Computed values

When Br3 Cl3 Cu2 K1 Rb1 in Cm is calculated with PET-OMat-S (machine-learned potential) (remark: doubtful: the cell and its end members may not have kept one structure), the alloy formation enthalpy from the Cm parent compounds Rb₂Cu₂Cl₃Br₃ and K₂Cu₂Cl₃Br₃ is 2.173 meV per atom.